DFT results

free-standing (011) slab of monoclinic (P21/c) ZrO₂ with 8 cation layers, surface loading of 3 NH₃ for every 38 Å² of each face | r2SCAN+rVV10 (remark: not checked against measurements) | effective coordination number (ECoN) of cation layer 1, counted from the surface (average of the two surfaces) 6.6 | effective coordination number (ECoN) of cation layer 2, counted from the surface (average of the two surfaces) 6.7 | effective coordination number (ECoN) of cation layer 3, counted from the surface (average of the two surfaces) 6.7 | effective coordination number (ECoN) of cation layer 4, counted from the surface (average of the two surfaces) 6.7
unsupported (111) nanosheet comprising 5 cationic layers of orthorhombic Pca21-HfO₂, polarized along c, with OH⁻ and H⁺ bound to the positive and negative surfaces respectively, each at a coverage of 1 per 45 Å² | r2SCAN+rVV10 (remark: not checked against measurements) | cation layer 1 effective coordination number (layers numbered from the +P face) 6.1 | cation layer 2 effective coordination number (layers numbered from the +P face) 6.8 | cation layer 3 effective coordination number (layers numbered from the +P face) 6.8 | cation layer 4 effective coordination number (layers numbered from the +P face) 6.8 | cation layer 5 effective coordination number (layers numbered from the +P face) 5.9
unsupported (111) nanosheet comprising 4 cationic layers of orthorhombic Pca21-Hf₀.₅Zr₀.₅O₂, clean slab, c as the polar axis, Hf layers alternating with Zr layers | r2SCAN+rVV10 (remark: not checked against measurements) | cation layer 1 effective coordination number (layers numbered from the +P face) 5.6 | cation layer 2 effective coordination number (layers numbered from the +P face) 6.6 | cation layer 3 effective coordination number (layers numbered from the +P face) 6.7 | cation layer 4 effective coordination number (layers numbered from the +P face) 5.7